ZrBrCl (space group R3m), sheet, 2 layers; rVV10; calculated lowest direct bandgap: 1.140 eV
monoclinic Sr2CoZnO2Se2 (space group No. 8), S_{O} defect (next to 1 Zn), 1 of 8 replaced; DFT-PBEsol; energy of substitution: 2.4 eV